First-principles data

Formula; Space group; System; Functional; Result
Y₂Pd₂In intermetallic; -; (100)-oriented film, thickness of about 8 Å, with substitution of the outermost Pd by Ge; LDA; calculated band gap 0.00 eV
Sr₂CuO₃ (strontium copper oxide); Immm; Ba_Sr, 1 in every 10 substituted; PBEsol; DOS within ~0.4 eV of E_F 0.125 states/eV per atom